oxygen vacancy (V_O) in amorphous indium gallium oxide with In:Ga = 1:1, 180-atom sample no. 1 by HSE06 + transition-state theory with r2SCAN prefactors (remark: a learned potential made the glass; not checked against measurements) → log10 of the defect's diffusivity in cm²/s (charge +2, at 100 °C) -21.4, log10 of the defect's diffusivity in cm²/s (charge +2, at 200 °C) -17.2, log10 of the defect's diffusivity in cm²/s (charge +2, at 300 °C) -14.5, log10 of the defect's diffusivity in cm²/s (charge +2, at 400 °C) -12.6
reaction Al(CH3)3* → Al(CH3)2* + CH3* on Al/Ni-terminated NiAl(110) precovered with 7.5 CH3 per nm², 0.94 nm² cell by harmonic transition-state theory on RPBE//rev-vdW-DF2 (remark: the barrier may be too high, as the path starts above the reactants' lowest state; the saddle has no imaginary mode on a rigid slab; may be too fast, as any rise to the separated fragments isn't counted; the reactant is unbound in this method, so this means little) → log10 of the forward rate constant in s⁻¹ (200 °C) -13.9, log10 of the forward rate constant in s⁻¹ (300 °C) -9.8, log10 of the forward rate constant in s⁻¹ (400 °C) -6.9
reaction AlH3(N(CH3)3)* → AlH3* + N(CH3)3* on Mo(110) precovered with 10.7 F per nm², 1.12 nm² cell by r2SCAN+rVV10//rev-vdW-DF2 (remark: the same calculation in rev-vdW-DF2 missed its lab check on clean surfaces' barriers; the layer has a lower arrangement that the search missed; the barrier may be too high, as the path starts above the reactants' lowest state; the layer rearranges into a higher form than its reference, and a lower one may exist; the clean surface was searched harder than the layer; only an estimate, as no saddle converged) → energy of the transition state less that on the clean surface, both relative to the gas 0.72 eV
bare TiN(100) versus amorphous SiO2 with 4.1 OH per nm², initial uptake of MoOCl4 after the inhibitor bis(dimethylamino)dimethylsilane (100 Pa; a full layer wherever it stays), precursor at 10 Pa by transition-state theory on optB88-vdW//r2SCAN+rVV10 (no better than guessing on published processes) (remark: r2SCAN+rVV10 missed its lab check on sticking probabilities; first steps on ideal surfaces, not a film's selectivity; one patch of a glass that a learned potential made; the slab has a lower form; this approach missed its lab check on selectivity) → log10 of the uptake rate on TiN(100) over that on SiO2 (250 °C) 7.9
gas-phase ion-pair formation e⁻ + CF3C≡CH → CF3⁺ + C2H⁻ + e⁻, parent molecule: 3,3,3-trifluoropropyne by PBE0-D3(BJ)//ωB97X-D3(BJ) (remark: not checked against measurements) → thermochemical threshold energy at 0 K 11.45 eV
single W adatom on Zn(1 ML, pseudomorphic)/Cu(111) by r2SCAN+rVV10 (remark: not checked against measurements; the adatom is metastable, as it's lower once it enters or rearranges the surface; functionals disagree on its spin; the added element's arrangement is assumed) → hopping diffusion barrier in the easiest direction 0.447 eV
diamond cubic silicon [Fd-3m, cubic], native silicon interstitial, charge -1, spin 1/2, about C2v symmetry, nucleus: Si with 5 Si at 2.35 to 2.46 Å, 2.46 Å from the atom with the most spin, mean of 2 alike by DD-PBE0 on HSE06 geometries (remark: probably depends on the cell's size; sensitive to the k-mesh) → net spin on the atom (in its Voronoi cell) 0.022 electrons
alpha-quartz SiO2 [P3221], interstitial O next to interstitial O, charge -1, spin 1/2, about C1 symmetry, nucleus: O with 1 O at 1.31 Å and 1 Si at 1.97 Å, part of the defect, 1.31 Å from the atom with the most spin by PBEsol on HSE06 geometries → isotropic ¹⁷O hyperfine coupling a -19.3 MHz, axial ¹⁷O hyperfine coupling b (A∥ = a + 2b) -74.4 MHz, quadrupole coupling eQVzz/h of ¹⁷O -12.9 MHz, net spin on the atom (in its Voronoi cell) 0.435 electrons
indium gallium zinc oxide (ZnInGaO4) [R3m, rhombohedral], vanadium incorporated on the gallium sublattice by DD-RSH-CAM (remark: this method missed its lab check) → highest stable charge 2 e, lowest stable charge 0.00 e
beta-silicon nitride, pair made of a vacant nitrogen site and boron incorporated on the silicon sublattice, charge -1, spin 1/2, on the N site with 3 Si at a mean 1.73 Å, about Cs symmetry, nucleus: N with 3 Si at 1.70 to 1.83 Å, 1.83 Å from the atom with the most spin by DD-PBE0 on HSE06 geometries (remark: this charge is never the stable one) → isotropic ¹⁴N hyperfine coupling a 57.8 MHz, axial ¹⁴N hyperfine coupling b (A∥ = a + 2b) 3.28 MHz, quadrupole coupling eQVzz/h of ¹⁴N -2.33 MHz, net spin on the atom (in its Voronoi cell) 0.089 electrons
PtAl [P213], 0.2 at.% excess Al by RPBE + transition-state theory with r2SCAN vibrations (remark: the same calculation in r2SCAN missed its lab check on diffusion in compounds; a lower path may exist) → Arrhenius activation energy at 300 °C of the net-transport (not tracer) diffusivity of whole formula units 2.42 eV, log10 of the net-transport (not tracer) diffusivity of whole formula units in cm²/s at 100 °C -37.5, log10 of the net-transport (not tracer) diffusivity of whole formula units in cm²/s at 300 °C -26.1, log10 of the net-transport (not tracer) diffusivity of whole formula units in cm²/s at 400 °C -22.9
hexagonal indium nitride, phosphorus incorporated on the indium sublattice by DFT (r2SCAN) → distance from the P atom to its nearest neighbour, N (charge +2) 1.71 Å, displacement of the P atom from the lattice site (charge +2) 0.01 Å
monoclinic hafnia, nickel incorporated on the hafnium sublattice, charge -1, spin 1/2, about C1 symmetry, nucleus: O with 1 Ni at 1.86 Å and 2 Hf at 2.05 to 2.06 Å, 1.86 Å from the atom with the most spin by DD-PBE0 on HSE06 geometries (remark: the ground state is unsure) → isotropic ¹⁷O hyperfine coupling a -8.16 MHz, axial ¹⁷O hyperfine coupling b (A∥ = a + 2b) 5.96 MHz, quadrupole coupling eQVzz/h of ¹⁷O -6.38 MHz, net spin on the atom (in its Voronoi cell) -0.046 electrons
an O vacancy with added N near the interface of amorphous SiO2 on amorphous InGaZnO4 (model 2), 1.7 Å into the amorphous SiO2 from interface 1 by hybrid DFT (HSE06) (remark: one site in one model) → net spin moment (charge state -1) 0.00 μB, length of the N atom's shortest bond, to Si (charge state -1) 1.623 Å, intrinsic atomic orbital (IAO) charge of the N atom (charge state -1) -1.22 e
perovskite-type SrTiO3/SrHfO3 superlattice with (111) interfaces, 3 and 1 cation planes in turn, stress-free, space group P-1, pseudocubic axes a ≤ b ≤ c, single domain at 0 K and fixed strain by DFT (LDA) (remark: the same calculation in r2SCAN+rVV10 missed its lab check; omits the quantum motion that keeps real SrTiO3 non-polar) → mean static permittivity 135, static permittivity normal to the layers 98.8, static permittivity along a 134, static permittivity along b 155, static permittivity along c 116
reaction SiC* → C* + Si* on Si-terminated C54-TiSi2(111) by RPBE//rev-vdW-DF2 → activation barrier from the adsorbed reactant 1.26 eV
wz-GaN:Mg,Hf with 12.5% Mg and 12.5% Hf as percentages of all cation sites, stress-free, one quasi-random Ga36Mg6Hf6N48 cell, uniform polarization reversal through the layered hexagonal structure by DFT (r2SCAN) (remark: not checked against measurements) → switching barrier 285.8 meV per formula unit, energy of the reversed state relative to the start, with the dopants left in place -1.9 meV per formula unit, spontaneous polarization (half the charge switched along c) 123.0 μC/cm²
clean (110)-oriented RuAl surface, Si atom (in CH3Si; bonded to C, and to 2 Ru and Al of the surface) of reacted SiMeCl3 (split into CH3Si (on Al and Ru) and 3 × Cl (on Al and Ru)), coverage 1.00 per nm² by r2SCAN on r2SCAN+rVV10 geometries (remark: other products may be lower) → Bader charge of Si (ground state) 1.33 e, Bader charge of Si (with the core hole, counting its charge) 0.16 e, adsorbate's gain of Bader electrons with the core hole (which overstates the charge transfer) 1.82
dissociation of adsorbed NO into adsorbed N and O on Ru(10-11) by optB88-vdW//rev-vdW-DF2 (remark: the same calculation in rev-vdW-DF2 missed its lab check) → activation barrier from the adsorbed reactant 0.12 eV
amorphous InGaZnO_x (In/Ga/Zn molar ratio 1/2/1), O atom (bonded to 2 Ga and 1 Zn at 1.83 to 2.02 Å), defect-free, quenched sample 2 by LAK on r2SCAN geometries (remark: such values missed their lab check; a learned potential made the glass) → quadrupole coupling C_Q of ¹⁷O 4.32 MHz
the gas-phase abstraction SiH4 + O → SiH3 + OH by PBE0-D3(BJ)//ωB97X-D3(BJ) → reaction enthalpy at 298 K -56.6 kJ/mol
metathesis reaction RhCl(PF3)2(g) + SiH3N(CH3)2(g) → Rh(N(CH3)2)(PF3)2(g) + SiH3Cl(g) by ωB97X-D3(BJ) → reaction entropy at 298 K and 1 bar -19.4 J/(mol K), zero-point contribution to the reaction enthalpy -1.8 kJ/mol
acidic Ge–O hydrolysis (cluster: GeH2(SiH3)-OH, model for: SiGe, etchant: aq. H3O⁺), 3 further explicit waters, etchant at 1 mol/L, associative path by ωB97M-V/SMD//B3LYP-D4 (remark: this method missed its lab check) → gas-phase electronic part of the Gibbs energy barrier at 25 °C -64.6 kJ/mol, continuum solvation part of the Gibbs energy barrier at 25 °C 38.6 kJ/mol, zero-point part of the Gibbs energy barrier at 25 °C 3.8 kJ/mol, thermal enthalpy part of the Gibbs energy barrier at 25 °C -2.6 kJ/mol, entropic (-TΔS) part of the Gibbs energy barrier at 25 °C 57.1 kJ/mol
NiRhAs [P4/nmm, tetragonal], r2SCAN structure by r2SCAN+SOC → ballistic conductance per area (across the (001) plane) 0.217 ×10¹⁵ S/m², ballistic conductance per area (across the (100) plane) 0.283 ×10¹⁵ S/m², ballistic conductance per area (across the (110) plane) 0.256 ×10¹⁵ S/m², ballistic conductance per area (across the (101) plane) 0.266 ×10¹⁵ S/m², ballistic conductance per area (across the (111) plane) 0.254 ×10¹⁵ S/m²